Calculated properties

Formula	Space group	System	Method	Remark	⁹¹Zr anisotropic hyperfine coupling constant b (A∥ = a + 2b) [MHz]
monoclinic ZrO2	P21/c	Ga on Zr's site next to Sc on Zr's site, charge -1, spin 1/2, about C1 symmetry, nucleus: Zr with 7 O at 2.05 to 2.28 Å, 2.28 Å from the atom with the most spin	r2SCAN on HSE06 geometries	this charge is never the stable one; the isotropic part lacks core polarization; in a test radical the isotropic part was over 25% off the all-electron value	0.62